Simulation summary

Calculations on antimony cluster (n = 3) on a bare WC(0001) substrate with an tungsten-terminated surface (lowest-energy structure found, unreacted with the surface) with DFT (PBEsol) (remark: the same calculation in r2SCAN+rVV10 missed its lab check) yield an island binding energy per atom with respect to well-separated adatoms (> 0 if bound) of 0.09 eV, a single-atom removal energy, referenced to an isolated adatom on the surface of 0.22 eV and an average energy per atom needed to remove all atoms of the cluster from the surface to vacuum as free atoms of 4.91 eV.

Calculations on InAs (F-43m) with Sb on 1.56% of the As sites (2.8×10²⁰ cm⁻³) (periodic array of neutral dopants, at the undoped r2SCAN+rVV10 lattice, no spin-orbit coupling) with DFT (r2SCAN) (remark: not checked against measurements) yield an impurity scattering potential for electrons (rms matrix element times cell volume) at q = 0.45 Å⁻¹ and 1.25 eV from the conduction band edge of 53 eV Å³.

With DD-RSH-CAM, we obtain for a rhodium atom occupying a gallium lattice site (Rh<sub>Ga</sub>) in alpha-Ga<sub>2</sub>O<sub>3</sub> [R-3c, rhombohedral] (remark: a further charge may be stable) a lower limit of the stable charge states of -1 e.

Calculations on the band of the Mo-Cl stretch of Cl bonded to Mo (one mode per cell) at the reacting site after the step O-MoCl4* + BEt3 → O-MoEtCl3* + BEt2Cl (earlier: MoCl5 binds at O-H and loses Cl as HCl) on α-cristobalite SiO2(101) with 4.9 single silanols per nm² (1.6 nm² cell) with rev-vdW-DF2 (remark: not checked against measurements; the product may have lower forms; less sure, as it couples to atoms that were held) yield an IR band intensity per simulation cell (electric field along the surface normal) of 6.6 km/mol.

Calculations on 4H-SiC(0001), with one H on each top Si atom, after replacing 1.0 H per nm² by Br (0.98 nm² cell) with r²SCAN+rVV10 (remark: on the hexagonally stacked one of this polytype's two terraces) yield a Q<sub>Bader</sub> (mean, before modification) of surface Si that ends up bonded to 1 added Br of 2.87 e, a mean net atomic charge (Bader) after modification, surface Si with 1 added Br neighbors of 2.85 e, a ⟨d(Si–C)⟩ of the intact back bonds before modification for surface Si bonded to 1 of the added Br atoms of 1.879 Å and a mean interatomic distance along intact Si–C back bonds in the modified surface, for surface Si binding 1 added Br of 1.870 Å.

With BEEF-vdW on rev-vdW-DF2 geometries, we obtain for an ordered monolayer of the phosphonic acid C10H6F17O3P (R-PO(OH)2 → RPO3H* + ½ H2, R = 1H,1H,2H,2H-perfluorodecyl) on bare (111)-oriented rhodium surface (2.68 molecules/nm², 1 per cell) (remark: not checked against measurements) a per-molecule reaction energy ΔE<sub>r</sub> (from the uncoated surface and gaseous reactant, ΔE<sub>r</sub> < 0 favorable) of -1.67 eV and a bare-substrate work function of 5.36 eV.

Calculations on an O vacancy decorated with 2 F atoms in the interfacial region of Si<sub>4</sub>O<sub>5</sub>N<sub>2</sub> on Si(001) (4.7 Å into the a-Si<sub>4</sub>O<sub>5</sub>N<sub>2</sub> from interface 1) with DFT (r2SCAN) (remark: one site in one model; shallow levels aren't counted; its depth differs with its charge) yield a q for all E<sub>F</sub> within the Si band gap of 0.00 e.

With hybrid DFT (HSE06), we obtain for the gallium-hydrogen pair (Ga<sub>As</sub>–H<sub>i</sub>) in zincblende GaAs (charge 0, spin 1/2, about Cs symmetry, nucleus: As with 4 Ga at 2.44 to 2.47 Å, 3.95 Å from the atom with the most spin, mean of 2 alike) (remark: the isotropic part lacks core polarization; in a test radical the isotropic part was over 25% off the all-electron value) a ⁷⁵As isotropic hyperfine coupling constant a<sub>iso</sub> of 31.9 MHz and an axial component T of the As-75 hyperfine tensor (A∥ = a<sub>iso</sub> + 2T) of 13.6 MHz.

Calculations on the silicon-oxygen pair (Si<sub>In</sub>–O<sub>i</sub>) in bixbyite In<sub>2</sub>O<sub>3</sub> (charge +2, C1 symmetry, local vibrational mode: the 3rd highest of 5) with PBEsol at r²SCAN's lattice (remark: its lab check passed, but had no case like this) yield a harmonic frequency of 666 cm^-1.

Calculations on a metal-ferroelectric-metal stack of (111)-oriented Pca2_1 Hf<sub>0.5</sub>Zr<sub>0.5</sub>O<sub>2</sub> and Rh(111) electrodes at zero bias (6 cation planes thick, ordered alloy, fcc Rh strained to fit the film, abrupt single-domain model, polarization counted from cubic fluorite, with 1/2 F added for each outermost cation at its top interface, polarized away from the top interface) with r²SCAN+rVV10 (remark: not checked against measurements) yield an out-of-plane polarization ratio P<sub>mid</sub>-film/P<sub>bulk</sub> of 101 %.

Calculations on a substrate-free ZrO<sub>2</sub> film 6 cation layers thick, cut parallel to the (-111) plane of the monoclinic P21/c crystal (each face with 2 H<sub>2</sub>O taken up, 2 Gd-for-Zr substitution plus 1 O vacancy per 44 Å² cell, dopants at the surface) with r²SCAN on r²SCAN+rVV10 geometries (remark: the same calculation in r2SCAN+rVV10 missed its lab check) yield a dopant segregation energy ΔE<sub>seg</sub> from the slab centre (negative when favoured) of -0.896 eV per Gd.

With ωB97M-V//ωB97X-D3(BJ), we obtain for the vapor-phase conversion of WO<sub>2</sub>Cl<sub>2</sub> and SiCl<sub>3</sub> into WO<sub>2</sub>Cl and SiCl<sub>4</sub> by an abstraction mechanism an Eckart κ(T) for the highest transition state at T = 100 °C of 1, an Eckart κ(T) for the highest transition state at T = 200 °C of 1, an Eckart κ(T) for the highest transition state at T = 300 °C of 1 and an Eckart κ(T) for the highest transition state at T = 400 °C of 1.

Calculations on the Ru/o-Hf<sub>0.5</sub>Zr<sub>0.5</sub>O<sub>2</sub>/Ru stack in short circuit ((111)-oriented Pca2_1 film, (0001)-oriented metal) (6 cation planes thick, ordered alloy, hcp Ru strained to fit the film, abrupt single-domain model, polarization counted from cubic fluorite, with W in place of the metal of the electrode's first plane at its top interface, polarized away from the top interface, planes counted from the interface that the polarization points away from) with r²SCAN+rVV10 (remark: not checked against measurements) yield an average atoms-in-molecules (AIM) charge per cation in cation layer 1 of 2.50 e, an average atoms-in-molecules (AIM) charge per cation in cation layer 2 of 2.67 e, an average atoms-in-molecules (AIM) charge per cation in cation layer 3 of 2.67 e, an average atoms-in-molecules (AIM) charge per cation in cation layer 4 of 2.67 e, an average atoms-in-molecules (AIM) charge per cation in cation layer 5 of 2.67 e and an average atoms-in-molecules (AIM) charge per cation in cation layer 6 of 2.51 e.

With DD-PBE0 on HSE06 geometries, we obtain for the calcium-manganese pair (Ca<sub>Ga</sub>–Mn<sub>Ga</sub>) in wurtzite GaN [P6<sub>3</sub>mc, hexagonal] (charge +1, spin 1, about Cs symmetry, nucleus: Ga with 4 N at 1.92 to 2.03 Å, 3.2 Å from the atom with the most spin, mean of 2 alike) a ⁶⁹Ga quadrupolar coupling constant C<sub>Q</sub> of 25.7 MHz and a spin density integrated over the atom's Voronoi cell of 0.008 electrons.

With LAK with a full core hole on r²SCAN geometries, we obtain for an O atom (neighbours Ga at 1.81 Å (which has 4 O), Zn at 1.96 Å (4 O), Zn at 2.08 Å (5 O)) in amorphous ternary oxide containing gallium and zinc in a mole ratio of 1 to 5 (defect-free melt-quenched model 6, after rearrangement to a lower-energy configuration, 1 eV broadening, energies calibrated against the measured peak of ZnO) (remark: not checked against measurements; a learned potential made the glass) a peak photoabsorption cross section in the single-peaked O K-edge spectrum of 1.05 Mb.

Calculations on Si-O bond breaking by F⁻(aq) in SiO<sub>2</sub> modeled as a Si(OSiH<sub>3</sub>)F<sub>2</sub>-OSiH<sub>3</sub> cluster (explicit solvation by 2 further H2O, 1 mol/L etchant, second pathway other than the lowest identified, proceeding associatively) with LC-ωPBE-D3(BJ)/SMD//B3LYP-D4 (remark: this method missed its lab check; rough, as a constrained structure stands in for a saddle) yield a largest free energy barrier at 25 °C measured from the reactants or any preceding minimum of 61.6 kJ mol⁻¹.